foordite (Nb<sub>2</sub>SnO<sub>6</sub>) by Boltzmann equation in r²SCAN → off-diagonal share of the lattice thermal conductivity at 300 K from r2SCAN Boltzmann transport 24.00 %, κ<sub>L</sub>,max/κ<sub>L</sub>,min at 300 K (r2SCAN, BTE) 1.71, lattice thermal conductivity along the least conductive direction at 300 K (BTE, r2SCAN) 1.86 W/m·K, average phonon broadening relative to mode frequency at 300 K from the BTE with the r2SCAN functional 4.00 %, κ<sub>l</sub>,avg at T = 300 K (r²SCAN) 2.5 W/m·K
monoclinic HgBiCs<sub>2</sub>I<sub>6</sub> (space group #14) by r²SCAN+rVV10, from the Fermi surface → mean plasma energy ħω_p 2.27 eV
Zr4Ga2S (space group Pbam) by DFT-r2SCAN → enthalpy of formation -0.75 eV/atom
triclinic Fe<sub>8</sub>La<sub>4</sub>Ca<sub>3</sub>Ba<sub>9</sub>O<sub>30</sub> (space group #1) by r²SCAN+U → volumetric mass density 5.71 g/cc, signed distance to the hull of all other phases (positive above) -2 meV/atom
YCrO3 (space group Pnma) by r²SCAN+U → r2SCAN+U BTE phonon MFP at 50% thermal conductivity accumulation at 600 K 26.7 nm, four-phonon scattering fraction for heat-carrying modes at 600 K from the Boltzmann transport equation with r2SCAN+U 10.7 %
monoclinic Ga<sub>2</sub>ZnTeSe<sub>3</sub> (space group #10) by r²SCAN+rVV10 → volume per atom 25.0 Å³/atom
tetragonal Al<sub>6</sub>TaTi (space group #123) by DFT-r2SCAN → enthalpy of formation -0.40 eV/atom
half-Heusler PtMgSb by DFT-r2SCAN → B<sub>0</sub> 105 GPa
CrOF (space group Pmmn) by DFT-HSE06 → calculated direct gap E<sub>g</sub>^dir 4.09 eV
orthorhombic AlY<sub>2</sub>Ge<sub>3</sub> (space group #62), (100)-oriented surface by DFT-r2SCAN → γ<sub>surf</sub> 0.81 J m-2
rhombohedral Zr<sub>5</sub>C<sub>3</sub>As<sub>2</sub> (space group #166) by DFT-r2SCAN → B<sub>0</sub> 180 GPa
chalcopyrite Ga<sub>2</sub>SbAs by r²SCAN+rVV10 → B<sub>0</sub> 64 GPa
La3Zn4Ga4 (space group Immm) by DFT-r2SCAN → enthalpy of formation -0.60 eV/atom
2H-MoSe<sub>2</sub> (space group #194) by G0W0@r²SCAN → calculated G₀W₀ QP energy gap taken as input to the ionization rates 1.27 eV, fast impact ionisation onset E<sub>onset</sub> for holes (G₀W₀) 3.8 eV, G0W0 electron lifetime at 15 eV above the CBM 0.51 fs; vs expt.: band gap = 1.1 eV (n-type)
trigonal GaCu<sub>2</sub>Sc<sub>3</sub> (space group #164) by DFT-r2SCAN → B<sub>0</sub> 93 GPa
Ti6GaSb (space group Amm2) by DFT-r2SCAN → maximum local magnetic moment 0.92 μ_B, μ_0M_s 0.00 T, absolute DOS spin polarization at E<sub>F</sub> 0.00 %, FM stabilisation energy against the most favourable competing order -20 meV per magnetic atom